First-principles data

With revPBE, we obtain for WBa2TeO8 (space group I-4) (remark: doubtful: it includes the strain energy of another functional's geometry) a formation enthalpy of -2.0 eV atom⁻¹. With DFT (PBE), we obtain for the Cu2As (100) surface (space group P4/nmm) (9.4 Å slab) (remark: doubtful: it includes the strain energy of another functional's geometry) a surface energy of 0.7 J/m^2. With DFT (PBEsol), we obtain for a neutral v_Ta center in VNb2TaC3 (space group R3m) (simulation box of 28 atoms) a density of states within about 0.4 eV of the Fermi energy of 0.523 states/eV per atom. With DFT (PBEsol), we obtain for a Cd_Al center in alpha-lithium aluminate (+1% biaxial strain in the (0001) plane (cubic {111}), 25% Cd substitution) a lattice parameter a of 2.831 Å, a cell length c of 14.60 Å, an average of the 6 shortest interatomic distances from the doping site of 2.112 Å and a relative change in volume per atom of 3.171 %. With optB88-vdW, we obtain for a 2D form of ScBiSe2Te (space group R3m) (2-layer) (remark: doubtful: the gap is so narrow that the bands may be crossed or inverted) a calculated VBM–CBM gap of 0.1 eV. Calculations on the CdBaPF (100) surface (space group P4/nmm) (4.3 Å slab) with DFT (PBEsol) yield an E_vac − E_VBM of 3.8 eV. Calculations on the AlZnSrSi2 (11-20) surface (space group P3m1) (4.2 Å slab) with DFT (PBE) yield a surface energy of 0.8 J/m^2. With r2SCAN meta-GGA, we obtain for a neutral C vacancy (next to 3 Ta and 3 Zr) in ZrTa2C3 (space group P-3m1) (24-atom cell) a density of states within about 0.4 eV of the Fermi energy of 0.295 states/eV per atom. With PET-OMat-S (machine-learned potential), we obtain for a neutral V_N center (site 2 of 2) in beta-tin nitride (28-site supercell, μ_N at the N-rich limit) an E_f of 0.8 eV. With DFT (PBEsol), we obtain for a neutral C_i center in NbTaCN (space group R3m) (simulation box of 28 atoms) a density of states within about 0.4 eV of the Fermi energy of 0.317 states/eV per atom. Calculations on a 2D form of GeSSe (space group P3m1) (2-layer) with DFT (PBE) (remark: doubtful: the gap is so narrow that the bands may be crossed or inverted) yield a calculated minimum direct band gap of 0.599 eV. Calculations on LuSi2NbO8 (space group I-4m2) with HSEsol yield a calculated max. energy gap near EF of 4.326 eV and a calculated energy separation between the highest filled and lowest empty states of 4.326 eV.